Computed values

aqueous cleavage of the Si-N bond of Si(SiH3)(NH2)2-NHSiH3 (a cluster model of silicon-rich nitride) by HF with H3O⁺, 3 further explicit waters, etchant at 1 mol/L, its parts already together, associative path
functional: ωB97M-V/C-PCM//B3LYP-D4
remark: this method missed its lab check; in ωB97M-V/SMD it lies below a neighboring minimum, so is no barrier from that side
ΔG‡ of TS2 (2 H transfers) measured from the separated reactants at 25 °C: -33.6 kJ/mol

Si–O scission in Si(OH)3-OH by HF2⁻(aq), 6 further explicit waters, etchant at 1 mol/L, associative path
functional: ωB97M-V/C-PCM//B3LYP-D4
remark: this method missed its lab check; in ωB97M-V/SMD it lies below a neighboring minimum, so is no barrier from that side
ΔG‡(TS2, H transfer) measured from the separated reactants at 25 °C: 37.0 kJ/mol

aqueous OH⁻ attack on the Si-H bond of Si(SiH3)2(OH)-H, a cluster model of silicon, in the presence of N(CH3)4⁺, 3 further explicit waters, etchant at 1 mol/L, its parts already together, associative path
functional: ωB97M-V/SMD//B3LYP-D4
remark: this method missed its lab check; no saddle was found, so a constrained structure stands in for it
Gibbs free energy of TS2 (Si–H bond cleavage) relative to the separated reactants at 25 °C: 38.4 kJ/mol

aqueous-phase Si–N bond breaking by HF in silicon nitride modeled by the SiF3-NHSiH3 cluster, 2 further explicit waters, etchant at 1 mol/L, associative path
functional: ωB97M-V/SMD//B3LYP-D4
remark: this method missed its lab check; in ωB97M-V/SMD it lies below a neighboring minimum, so is no barrier from that side
ΔG‡(TS2, H transfer) measured from the separated reactants at 25 °C: 9.1 kJ/mol

splitting of the Si–Br bond in Si(SiH3)3–Br (a cluster mimicking Si after halogen-based etching) on reaction with HF under aqueous conditions, 6 further explicit waters, etchant at 1 mol/L, associative path
functional: ωB97M-V/SMD//B3LYP-D4
remark: this method missed its lab check; in ωB97M-V/SMD it lies below a neighboring minimum, so is no barrier from that side
ΔG‡ of TS2 (2 H transfers) measured from the separated reactants at 25 °C: -9.8 kJ/mol

rupture of the silicon–oxygen bond of the low-k organosilicate model compound Si(OSiH3)2(CH3)-OSiH3 by the combined action of HF and H3O⁺ in an aqueous medium, 3 further explicit waters, etchant at 1 mol/L, its parts already together, associative path
functional: ωB97M-V/C-PCM//B3LYP-D4
remark: this method missed its lab check; in ωB97M-V/SMD it lies below a neighboring minimum, so is no barrier from that side
ΔG‡(TS2, H transfer) measured from the separated reactants at 25 °C: 90.1 kJ/mol
ΔG(TS3, Si–O cleavage) vs. separated reactants at 25 °C: 64.5 kJ/mol

the aqueous cleavage of the Si-O bond of Si(CH2CH2CF3)(OH)2-OSiH3 (a cluster model of a low-k film or a silane's monolayer) by HF, 3 further explicit waters, etchant at 1 mol/L, associative path
functional: PBE0-D3(BJ)/SMD//B3LYP-D4
remark: this method missed its lab check; in ωB97M-V/SMD it lies below a neighboring minimum, so is no barrier from that side
ΔG‡(TS2, H transfer) measured from the separated reactants at 25 °C: 52.7 kJ/mol
ΔG(TS3, Si–O cleavage) vs. separated reactants at 25 °C: 56.6 kJ/mol

aqueous reaction of the H2F3⁻ ion with BF2-OSi(OH)3 (a model cluster for borosilicate glass) that breaks the B–O bond, 3 further explicit waters, etchant at 1 mol/L, associative path
functional: ωB97M-V/SMD//B3LYP-D4
remark: this method missed its lab check; in ωB97M-V/SMD it lies below a neighboring minimum, so is no barrier from that side
ΔG‡(TS2, H transfer) measured from the separated reactants at 25 °C: -22.1 kJ/mol

breaking of the Sn-O bond in a cluster model of SnO2, Sn(OH)3-OSn(OH)3, by aqueous H2O2 along a pathway that preserves the latter's O-O bond, 3 further explicit waters, etchant at 1 mol/L, a path on which the metal first binds the new group
functional: ωB97M-V/SMD//B3LYP-D4
remark: this method missed its lab check; in ωB97M-V/SMD it lies below a neighboring minimum, so is no barrier from that side; includes the metal's uptake of water; the metal may hold too few waters; forms with a further bridge, which can be much lower, were left out
ΔG‡(TS2, H transfer) measured from the separated reactants at 25 °C: -79.9 kJ/mol

OH⁻-induced rupture of the Si–Si bond in the model SiGe cluster Si(OH)3-Si(GeH3)3 in water, 3 further explicit waters, etchant at 1 mol/L, associative path
functional: r²SCAN-D4/SMD//B3LYP-D4
remark: this method missed its lab check; in ωB97M-V/SMD it lies below a neighboring minimum, so is no barrier from that side
Gibbs energy change from the separated reactants to transition state 2 (Si–Si bond scission) at 25 °C: 6.9 kJ/mol

aqueous-phase reaction of H2O2 with the titanium silicate model cluster TiF3–OSi(OH)3 that breaks the Ti–O bond but preserves the O–O bond, 3 further explicit waters, etchant at 1 mol/L, a path on which the metal first binds the new group
functional: ωB97M-V/C-PCM//B3LYP-D4
remark: this method missed its lab check; in ωB97M-V/SMD it lies below a neighboring minimum, so is no barrier from that side; includes the metal's uptake of water; the metal may hold too few waters; forms with a further bridge, which can be much lower, were left out
ΔG‡(TS2, H transfer) measured from the separated reactants at 25 °C: -12.5 kJ/mol
Gibbs free energy of TS3 (H transfer) relative to the separated reactants at 25 °C: -22.8 kJ/mol
G(TS4) − G(separated reactants) for H transfer at 25 °C: -28.2 kJ/mol

wet-etch step in which aqueous HF2⁻ breaks the Si-Ge bond of the SiGe cluster model Si(GeH3)(OH)F-GeH3, 3 further explicit waters, etchant at 1 mol/L, associative path
functional: PBE0-D3(BJ)/SMD//B3LYP-D4
remark: this method missed its lab check; the vibrations don't confirm a saddle
Gibbs free energy of TS2 (Si–Ge bond cleavage) relative to the separated reactants at 25 °C: 43.4 kJ/mol

the aqueous cleavage of the Si-Ge bond of SiH3-GeH3 (a cluster model of SiGe) by water (helped by H3PO4), 3 further explicit waters, etchant at 1 mol/L, direct path with no adduct
functional: LC-ωPBE-D3(BJ)/SMD//B3LYP-D4
remark: this method missed its lab check; in ωB97M-V/SMD it lies below a neighboring minimum, so is no barrier from that side
ΔG‡ of TS2 (2 H transfers) measured from the separated reactants at 25 °C: 118.3 kJ/mol

aqueous cleavage of the Ge-Ge bond of Ge(OGeH3)(GeH3)2-GeH3 (a cluster model of germanium under its native oxide) by HF, 3 further explicit waters, etchant at 1 mol/L, direct path with no adduct
functional: ωB97M-V/C-PCM//B3LYP-D4
remark: this method missed its lab check; in ωB97M-V/SMD it lies below a neighboring minimum, so is no barrier from that side
ΔG‡(TS2, H transfer) measured from the separated reactants at 25 °C: 138.8 kJ/mol

wet-etch reaction in which aqueous HF2⁻ breaks the Si-Si bond of silicon modeled as a SiH(SiH3)2-SiH3 cluster, 1 further explicit water, etchant at 1 mol/L, associative path
functional: PBE0-D3(BJ)/SMD//B3LYP-D4
remark: this method missed its lab check; no saddle was found, so a constrained structure stands in for it; with so few waters the separated reactants lie too high, so the etchant seems too reactive
Gibbs energy change from the separated reactants to transition state 2 (Si–Si bond scission) at 25 °C: 127.1 kJ/mol

hydrolytic cleavage of the Si-C bond in aqueous Si(OH)3-CH3 (a cluster representing a low-k OSG dielectric), 6 further explicit waters, in pure water, dissociative path
functional: LC-ωPBE-D3(BJ)/SMD//B3LYP-D4
remark: this method missed its lab check; no saddle was found, so a constrained structure stands in for it
relative free energy of TS2 at 25 °C (Si-O bond formation, separated reactants taken as zero): 137.7 kJ/mol

the aqueous cleavage of the Si-O bond of Si(OH)3-OC2H5 (a cluster model of deposited SiO2) by water, 3 further explicit waters, in pure water, associative path
functional: PBE0-D3(BJ)/SMD//B3LYP-D4
remark: this method missed its lab check; in ωB97M-V/SMD it lies below a neighboring minimum, so is no barrier from that side
ΔG‡ of TS2 (2 H transfers) measured from the separated reactants at 25 °C: 82.4 kJ/mol
TS3 Gibbs energy vs. free reactants (2 H transfers, 25 °C): 84.8 kJ/mol
ΔG‡ of TS4 (Si–O bond scission) measured from the separated reactants at 25 °C: 57.9 kJ/mol

Si-O bond of Si(OH)2-O in the Si(OH)2O(SiH2O)4 ring broken by aqueous HF2⁻, as a cluster model of SiO2, 3 further explicit waters, etchant at 1 mol/L, associative path
functional: ωB97M-V/SMD//B3LYP-D4
remark: this method missed its lab check; no saddle was found, so a constrained structure stands in for it
Gibbs free energy ΔG at 25 °C of the second transition state, in which the Si–O bond breaks and H is transferred, referenced to infinitely separated reactants: 38.7 kJ/mol

the aqueous cleavage of the Si-H bond of Si(OSiH3)(SiH3)2-H (a cluster model of silicon's native oxide) by OH⁻ with N(CH3)4⁺, 3 further explicit waters, etchant at 1 mol/L, its parts already together, associative path
functional: r²SCAN-D4/SMD//B3LYP-D4
remark: this method missed its lab check; no saddle was found, so a constrained structure stands in for it
Gibbs free energy of TS2 (Si–H bond cleavage) relative to the separated reactants at 25 °C: 31.4 kJ/mol

hydrolysis of the Si–N bond in the silicon nitride cluster model Si(NH2)3-NH2 by water in aqueous solution, 1 further explicit water, in pure water, associative path
functional: LC-ωPBE-D3(BJ)/SMD//B3LYP-D4
remark: this method missed its lab check; in ωB97M-V/SMD it lies below a neighboring minimum, so is no barrier from that side
Gibbs free energy of TS2 (Si–N bond cleavage) relative to the separated reactants at 25 °C: 2.5 kJ/mol

the aqueous cleavage of the Si-Si bond of SiH(SiH3)(OH)-SiH3 (a cluster model of silicon) by HF with H3O⁺, 3 further explicit waters, etchant at 1 mol/L, its parts already together, associative path
functional: LC-ωPBE-D3(BJ)/SMD//B3LYP-D4
remark: this method missed its lab check; in ωB97M-V/SMD it lies below a neighboring minimum, so is no barrier from that side
ΔG‡(TS2, H transfer) measured from the separated reactants at 25 °C: 63.2 kJ/mol

the aqueous cleavage of the Si-C bond of Si(OH)3-C2H5 (a cluster model of a low-k film, as made or after a plasma) by acid hydrolysis with H3O⁺, 3 further explicit waters, etchant at 1 mol/L, dissociative path
functional: r²SCAN-D4/SMD//B3LYP-D4
remark: this method missed its lab check; no saddle was found, so a constrained structure stands in for it; probably too high, as the hydronium must stay beside the bond
relative free energy of TS2 at 25 °C (Si-O bond formation, separated reactants taken as zero): 132.6 kJ/mol

the aqueous cleavage of the In-P bond of In(OH)2(H2O)-PH2 (a cluster model of InP) by acid hydrolysis with H3O⁺, 6 further explicit waters, etchant at 1 mol/L, hydrolysis
functional: r²SCAN-D4/SMD//B3LYP-D4
remark: this method missed its lab check; no saddle was found, so a constrained structure stands in for it; includes the metal's uptake of water; the metal may hold too few waters
Gibbs free energy of TS2 (In–P bond cleavage) relative to the separated reactants at 25 °C: -13.9 kJ/mol

the aqueous cleavage of the Si-N bond of Si(NH2)2(OH)-NHSiH3 (a cluster model of silicon nitride) by water, 1 further explicit water, in pure water, associative path
functional: PBE0-D3(BJ)/SMD//B3LYP-D4
remark: this method missed its lab check; in ωB97M-V/SMD it lies below a neighboring minimum, so is no barrier from that side
ΔG‡(TS2, H transfer) measured from the separated reactants at 25 °C: 36.1 kJ/mol
Gibbs free energy of TS3 (H transfer) relative to the separated reactants at 25 °C: 36.2 kJ/mol